{"compound": "Co", "space_group": "P63/mmc", "system": "in uniaxial strain normal to (11-20), lateral lattice held", "method": "PBEsol", "interatomic distance for the most elongated Co–Co neighbor pair under 0% tensile strain [Å]": 2.457, "interatomic distance for the most elongated Co–Co neighbor pair under 1.2% tensile strain [Å]": 2.487, "interatomic distance for the most elongated Co–Co neighbor pair under 3% tensile strain [Å]": 2.531, "interatomic distance for the most elongated Co–Co neighbor pair under 6% tensile strain [Å]": 2.605, "interatomic distance for the most elongated Co–Co neighbor pair under 9% tensile strain [Å]": 2.678}